ordered MgS$_{0.25}$Te$_{0.75}$ [R3m] was studied in HSEsol, where its calculated smallest direct gap equals 2.607 eV and its hole mass (harmonic mean over directions) equals 0.478 m_e. Al1 Ga1 N4 Sc2 [C2/m] (biaxially strained by +1.2% in the (001) plane) was studied in r²SCAN (remark: without LO-TO splitting), where its highest zone-center phonon frequency equals 673 cm⁻¹. AlIn3Te4 [I422] was studied in PET-OMat-S (machine-learned potential), where its volume equals 32.2 Å³ per atom. MgLaYAl [F-43m] was studied in LAK, where its density of states within about 0.2 eV of the Fermi level equals 0.551 states/eV per atom and its mean Fermi velocity equals 3.618 10⁵ m/s.